Computed values

crystal; case; method; remark; result
the reaction CH2NH* → CH2* + NH* on Ni(111); -; harmonic transition-state theory on RPBE//rev-vdW-DF2; -; "log10 of the forward rate constant in s⁻¹ (200 °C) 4.4; log10 of the forward rate constant in s⁻¹ (300 °C) 6.0; log10 of the forward rate constant in s⁻¹ (400 °C) 7.0; log10 of the backward rate constant in s⁻¹ (300 °C, per site at unit coverages) 1.6; log10 of the reaction probability per collision from the gas (300 °C) -8.3"
CF₂C(O)CC(CF₃)O* → CF₃C(O)CC(CF)O* + F* on the Al-terminated θ-CuAl₂(001) surface; -; harmonic transition-state theory on optB88-vdW//rev-vdW-DF2; "the same calculation in rev-vdW-DF2 missed its lab check on barriers; the surface itself rearranges"; "log10 of the forward rate constant in s⁻¹ (200 °C) 9.7; log10 of the forward rate constant in s⁻¹ (300 °C) 10.2; log10 of the forward rate constant in s⁻¹ (400 °C) 10.6; log10 of the backward rate constant in s⁻¹ (300 °C, per site at unit coverages) -7.3"
CHCCHCCH + O → CHCCHCC + OH reaction with all species adsorbed on Ru(0001); -; harmonic transition-state theory on optB88-vdW//rev-vdW-DF2; the same calculation in rev-vdW-DF2 missed its lab check on barriers; "log10 of the forward rate constant in s⁻¹ (200 °C, per site at unit coverages) -4.7; log10 of the forward rate constant in s⁻¹ (300 °C, per site at unit coverages) -1.5; log10 of the forward rate constant in s⁻¹ (400 °C, per site at unit coverages) 0.7; log10 of the backward rate constant in s⁻¹ (300 °C, per site at unit coverages) 4.9"
surface reaction C5* (ring) → CCCCC* on Ir(111); ring-C5: a ring of bare carbon atoms; harmonic transition-state theory on rev-vdW-DF2; this method missed its lab check on barriers; "log10 of the forward rate constant in s⁻¹ (200 °C) 11.3; log10 of the forward rate constant in s⁻¹ (300 °C) 11.6; log10 of the forward rate constant in s⁻¹ (400 °C) 11.9; log10 of the backward rate constant in s⁻¹ (300 °C) -2.0"
reaction MoO(acac)2* → Mo(acac)2* + O* on Mo(110); acac: acetylacetonate; harmonic transition-state theory on rev-vdW-DF2; this method missed its lab check on barriers; "log10 of the forward rate constant in s⁻¹ (200 °C) 4.8; log10 of the forward rate constant in s⁻¹ (300 °C) 6.3; log10 of the forward rate constant in s⁻¹ (400 °C) 7.3; log10 of the backward rate constant in s⁻¹ (300 °C, per site at unit coverages) -2.4"
SiCl₃CH₃* dissociation into CH₃* + SiCl₃* on the silicon-terminated (210) surface of HfSi (b < c < a setting); -; harmonic transition-state theory on RPBE//rev-vdW-DF2; "only an estimate, as no saddle converged; the reactant is unbound in this method, so this means little"; "log10 of the forward rate constant in s⁻¹ (200 °C) -3.8; log10 of the forward rate constant in s⁻¹ (300 °C) -1.2; log10 of the forward rate constant in s⁻¹ (400 °C) 0.7"
CH₂CC + O → CHCC + OH reaction with all species adsorbed on Rh(211); -; harmonic transition-state theory on r2SCAN+rVV10//rev-vdW-DF2; "the same calculation in rev-vdW-DF2 missed its lab check on barriers; the slab's lower magnetic state isn't used"; "log10 of the forward rate constant in s⁻¹ (200 °C, per site at unit coverages) 0.5; log10 of the forward rate constant in s⁻¹ (300 °C, per site at unit coverages) 2.7; log10 of the forward rate constant in s⁻¹ (400 °C, per site at unit coverages) 4.2; log10 of the backward rate constant in s⁻¹ (300 °C, per site at unit coverages) 2.9"
the reaction acac* → CH3C(CH)O* + CH3CO* on Si-terminated CoSi2(111); acac: acetylacetonate; harmonic transition-state theory on optB88-vdW//rev-vdW-DF2; the same calculation in rev-vdW-DF2 missed its lab check on barriers; "log10 of the forward rate constant in s⁻¹ (200 °C) 4.3; log10 of the forward rate constant in s⁻¹ (300 °C) 5.5; log10 of the forward rate constant in s⁻¹ (400 °C) 6.4; log10 of the backward rate constant in s⁻¹ (300 °C, per site at unit coverages) 3.0"
decomposition of SiF₃* into SiF₂* and F* over Si/Ti-terminated TiSi₂(131) in the C54 phase (lattice constants ordered a < b < c); -; harmonic transition-state theory on RPBE//rev-vdW-DF2; -; "log10 of the forward rate constant in s⁻¹ (200 °C) 11.8; log10 of the forward rate constant in s⁻¹ (300 °C) 12.0; log10 of the forward rate constant in s⁻¹ (400 °C) 12.1; log10 of the backward rate constant in s⁻¹ (300 °C, per site at unit coverages) 6.5"
reaction Ru(CH3C(O)CC(CH3)O)(acac)2* → Ru(acac)2* + CH3C(O)CC(CH3)O* on Al-terminated RuAl(100); acac: acetylacetonate; harmonic transition-state theory on r2SCAN+rVV10//rev-vdW-DF2; "the same calculation in rev-vdW-DF2 missed its lab check on barriers; close to its periodic image, so may depend on the cell's size"; "log10 of the forward rate constant in s⁻¹ (200 °C) 4.8; log10 of the forward rate constant in s⁻¹ (300 °C) 6.6; log10 of the forward rate constant in s⁻¹ (400 °C) 7.8"
reaction Al(C₂H₅)₃Cl* → Al(C₂H₅)₂Cl* + C₂H₅* on Al-terminated γ-TiAl(110); -; harmonic transition-state theory on rev-vdW-DF2; "this method missed its lab check on barriers; only an estimate, as no saddle converged"; "log10 of the forward rate constant in s⁻¹ (200 °C) 8.6; log10 of the forward rate constant in s⁻¹ (300 °C) 9.4; log10 of the forward rate constant in s⁻¹ (400 °C) 10.0; log10 of the backward rate constant in s⁻¹ (300 °C, per site at unit coverages) 5.7"
elementary step SiCl₂F* + * → SiClF* + Cl* on TaSi₂(101̄2) with Si termination; -; harmonic transition-state theory on RPBE//rev-vdW-DF2; -; "log10 of the forward rate constant in s⁻¹ (200 °C) 9.6; log10 of the forward rate constant in s⁻¹ (300 °C) 10.2; log10 of the forward rate constant in s⁻¹ (400 °C) 10.6; log10 of the backward rate constant in s⁻¹ (300 °C, per site at unit coverages) 9.3"
elementary step CH₂NH* + * → CHNH* + H* on Al₃Ta(110) with Al termination; -; harmonic transition-state theory on r2SCAN+rVV10//rev-vdW-DF2; the same calculation in rev-vdW-DF2 missed its lab check on barriers; "log10 of the forward rate constant in s⁻¹ (200 °C) 3.2; log10 of the forward rate constant in s⁻¹ (300 °C) 4.9; log10 of the forward rate constant in s⁻¹ (400 °C) 6.2; log10 of the reaction probability per collision from the gas (300 °C) 0.0"
the reaction AlH(CH3)2* → Al(CH3)2* + H* on Al/Ni-terminated NiAl(110) precovered with 8.5 CO per nm²; 0.94 nm² cell; harmonic transition-state theory on r2SCAN+rVV10//rev-vdW-DF2; the same calculation in rev-vdW-DF2 missed its lab check on clean surfaces' barriers; "log10 of the forward rate constant in s⁻¹ (200 °C) 10.2; log10 of the forward rate constant in s⁻¹ (300 °C) 10.6; log10 of the forward rate constant in s⁻¹ (400 °C) 10.9"
CH₃NH₂* → CH₃* + NH₂* on Ru/Si-terminated RuSi(110) with the CsCl structure; -; harmonic transition-state theory on RPBE//rev-vdW-DF2; -; "log10 of the forward rate constant in s⁻¹ (200 °C) -11.9; log10 of the forward rate constant in s⁻¹ (300 °C) -7.5; log10 of the forward rate constant in s⁻¹ (400 °C) -4.5; log10 of the backward rate constant in s⁻¹ (300 °C, per site at unit coverages) -4.0; log10 of the reaction probability per collision from the gas (300 °C) -20.6"
the reaction SiClCH2CHCH2* → CH2CHCH2* + SiCl* on Ni/Si-terminated NiSi(111); -; harmonic transition-state theory on RPBE//rev-vdW-DF2; the surface itself rearranges; "log10 of the forward rate constant in s⁻¹ (200 °C) 3.9; log10 of the forward rate constant in s⁻¹ (300 °C) 5.7; log10 of the forward rate constant in s⁻¹ (400 °C) 6.9"
elementary step SiHI₂* + * → SiHI* + I* on NiSi₂(111) with Si termination; -; harmonic transition-state theory on RPBE//rev-vdW-DF2; -; "log10 of the forward rate constant in s⁻¹ (200 °C) 5.5; log10 of the forward rate constant in s⁻¹ (300 °C) 6.7; log10 of the forward rate constant in s⁻¹ (400 °C) 7.6; log10 of the backward rate constant in s⁻¹ (300 °C, per site at unit coverages) 5.8"
reaction Sc(cyclo[C(CH2)CHCHCHCH])* → Sc* + cyclo[C(CH2)CHCHCHCH]* on Al/Sc-terminated Al3Sc(111) precovered with 12.1 N per nm²; surface cell area 1.16 nm²; harmonic transition-state theory on rev-vdW-DF2; "this method missed its lab check on clean surfaces' barriers; the surface itself rearranges; the layer rearranges into a lower form than its reference; the layer has a lower arrangement that the search missed; counts from the reactant's rearranged layer; the top may be too high, as its layer is in a higher form than the reactant's; may include a further rebuilding of the surface"; "log10 of the forward rate constant in s⁻¹ (200 °C) -15.8; log10 of the forward rate constant in s⁻¹ (300 °C) -10.8; log10 of the forward rate constant in s⁻¹ (400 °C) -7.3"
reaction H2* → 2 H* on Si-terminated tetragonal MoSi2(112) precovered with 14.5 O per nm²; surface cell area 1.24 nm²; harmonic transition-state theory on RPBE//rev-vdW-DF2; "the surface itself rearranges; the layer has a lower arrangement that the search missed; may include a further rebuilding of the surface"; "log10 of the forward rate constant in s⁻¹ (200 °C) -3.0; log10 of the forward rate constant in s⁻¹ (300 °C) -0.6; log10 of the forward rate constant in s⁻¹ (400 °C) 1.1; log10 of the backward rate constant in s⁻¹ (300 °C, per site at unit coverages) -5.9"
the reaction Ta(NH2)Cl5* → TaCl5* + NH2* on N-terminated ε-TaN(10-11); -; harmonic transition-state theory on optB88-vdW//rev-vdW-DF2; "the same calculation in rev-vdW-DF2 missed its lab check on barriers; further bonds break past the saddle"; "log10 of the forward rate constant in s⁻¹ (200 °C) 9.1; log10 of the forward rate constant in s⁻¹ (300 °C) 9.9; log10 of the forward rate constant in s⁻¹ (400 °C) 10.5; log10 of the backward rate constant in s⁻¹ (300 °C, per site at unit coverages) -11.8"
elementary step MoO₂Cl₂* + * → MoO₂Cl* + Cl* on Mo₅Si₃(110) with Si termination; -; harmonic transition-state theory on rev-vdW-DF2; "this method missed its lab check on barriers; the barrier may be too low, as DFT didn't follow the whole path; it probably has a faster way to split"; "log10 of the forward rate constant in s⁻¹ (200 °C) 8.0; log10 of the forward rate constant in s⁻¹ (300 °C) 9.0; log10 of the forward rate constant in s⁻¹ (400 °C) 9.6; log10 of the backward rate constant in s⁻¹ (300 °C, per site at unit coverages) 1.6; log10 of the reaction probability per collision from the gas (300 °C) 0.0"
the reaction SiH3N(C(CH3)(NCH(CH3)2))(CH(CH3)2)* → iPr-amd* + SiH3* on Co(0001); iPr-amd: N,N'-diisopropylacetamidinate; harmonic transition-state theory on rev-vdW-DF2; "this method missed its lab check on barriers; the path may rise further; it probably has a faster way to split; only an estimate, as no saddle converged; further bonds break past the saddle"; "log10 of the forward rate constant in s⁻¹ (200 °C) 8.4; log10 of the forward rate constant in s⁻¹ (300 °C) 8.8; log10 of the forward rate constant in s⁻¹ (400 °C) 9.2; log10 of the backward rate constant in s⁻¹ (300 °C, per site at unit coverages) -9.8; log10 of the reaction probability per collision from the gas (300 °C) -4.5"
the reaction SiCl2I* → SiClI* + Cl* on Si-terminated MnP-type RhSi(011) (axes b < a < c); -; harmonic transition-state theory on rev-vdW-DF2; "this method missed its lab check on barriers; the saddle has no imaginary mode on a rigid slab"; "log10 of the forward rate constant in s⁻¹ (200 °C) 12.3; log10 of the forward rate constant in s⁻¹ (300 °C) 12.3; log10 of the forward rate constant in s⁻¹ (400 °C) 12.3; log10 of the backward rate constant in s⁻¹ (300 °C, per site at unit coverages) 6.6"
Mo(NH)(CO)₃* dissociation to Mo(NH)(CO)₂* + CO* on β-Mo₂N(001) (Mo/N termination); -; harmonic transition-state theory on RPBE//rev-vdW-DF2; only an estimate, as no saddle converged; "log10 of the forward rate constant in s⁻¹ (200 °C) 9.5; log10 of the forward rate constant in s⁻¹ (300 °C) 10.1; log10 of the forward rate constant in s⁻¹ (400 °C) 10.5; log10 of the backward rate constant in s⁻¹ (300 °C, per site at unit coverages) 9.4"
the reaction Al(CH3CH(CH2)CH3)2(Me-amd)* → Al(CH3CH(CH2)CH3)2* + Me-amd* on Al/Ir-terminated IrAl(110); Me-amd: N,N'-dimethylacetamidinate; harmonic transition-state theory on rev-vdW-DF2; "this method missed its lab check on barriers; the saddle has no imaginary mode on a rigid slab"; "log10 of the forward rate constant in s⁻¹ (200 °C) 12.1; log10 of the forward rate constant in s⁻¹ (300 °C) 12.4; log10 of the forward rate constant in s⁻¹ (400 °C) 12.5; log10 of the backward rate constant in s⁻¹ (300 °C, per site at unit coverages) 9.2; log10 of the reaction probability per collision from the gas (300 °C) 0.0"
the reaction Al(N(CH3)2)(Cp)* → Al(Cp)* + N(CH3)2* on Al/Rh-terminated RhAl(110); -; harmonic transition-state theory on rev-vdW-DF2; this method missed its lab check on barriers; "log10 of the forward rate constant in s⁻¹ (200 °C) 6.6; log10 of the forward rate constant in s⁻¹ (300 °C) 7.7; log10 of the forward rate constant in s⁻¹ (400 °C) 8.4; log10 of the backward rate constant in s⁻¹ (300 °C, per site at unit coverages) 7.4"
reaction Si(CH3)(N(C(CH3)(NCH3))(CH3))* → Me-amd* + SiCH3* on Cu(111); Me-amd: N,N'-dimethylacetamidinate; harmonic transition-state theory on rev-vdW-DF2; this method missed its lab check on barriers; "log10 of the forward rate constant in s⁻¹ (200 °C) 7.6; log10 of the forward rate constant in s⁻¹ (300 °C) 8.4; log10 of the forward rate constant in s⁻¹ (400 °C) 9.0; log10 of the backward rate constant in s⁻¹ (300 °C, per site at unit coverages) 9.9"
elementary step MoOBr₂* + * → MoBr₂* + O* on Mo₃Si(110) with Si termination; -; harmonic transition-state theory on rev-vdW-DF2; this method missed its lab check on barriers; "log10 of the forward rate constant in s⁻¹ (200 °C) 6.1; log10 of the forward rate constant in s⁻¹ (300 °C) 7.2; log10 of the forward rate constant in s⁻¹ (400 °C) 7.9; log10 of the backward rate constant in s⁻¹ (300 °C, per site at unit coverages) 8.3"
reaction Pt(cyclo[C(CH2)CHCHCHCH])* → Pt* + cyclo[C(CH2)CHCHCHCH]* on Si-terminated PtSi(011) (axes b < a < c); -; harmonic transition-state theory on RPBE//rev-vdW-DF2; the saddle has no imaginary mode on a rigid slab; "log10 of the forward rate constant in s⁻¹ (200 °C) 7.4; log10 of the forward rate constant in s⁻¹ (300 °C) 8.4; log10 of the forward rate constant in s⁻¹ (400 °C) 9.2; log10 of the backward rate constant in s⁻¹ (300 °C, per site at unit coverages) 13.1"
elementary step CHNH* + * → CNH* + H* on NbSi₂(101̄2) with Si termination; -; harmonic transition-state theory on optB88-vdW//rev-vdW-DF2; the same calculation in rev-vdW-DF2 missed its lab check on barriers; "log10 of the forward rate constant in s⁻¹ (200 °C) 2.8; log10 of the forward rate constant in s⁻¹ (300 °C) 4.6; log10 of the forward rate constant in s⁻¹ (400 °C) 5.9; log10 of the backward rate constant in s⁻¹ (300 °C, per site at unit coverages) 2.6"
bond-breaking step that turns adsorbed Ti(NH₃)F₃ into adsorbed Ti(NH₃)F₂ plus fluorine adatom on N/Ti-terminated TiN(100); -; harmonic transition-state theory on optB88-vdW//rev-vdW-DF2; the same calculation in rev-vdW-DF2 missed its lab check on barriers; "log10 of the forward rate constant in s⁻¹ (200 °C) 0.7; log10 of the forward rate constant in s⁻¹ (300 °C) 2.7; log10 of the forward rate constant in s⁻¹ (400 °C) 4.1; log10 of the backward rate constant in s⁻¹ (300 °C, per site at unit coverages) 8.1"
reaction CoCp(CO)2* → Co(cyclo[CCHCHCHCH])(CO)2* + H* on Al/Co-terminated CoAl(110); -; harmonic transition-state theory on optB88-vdW//rev-vdW-DF2; "the same calculation in rev-vdW-DF2 missed its lab check on barriers; the program warned about an electronic state; it probably has a faster way to split"; "log10 of the forward rate constant in s⁻¹ (200 °C) 10.0; log10 of the forward rate constant in s⁻¹ (300 °C) 10.4; log10 of the forward rate constant in s⁻¹ (400 °C) 10.8"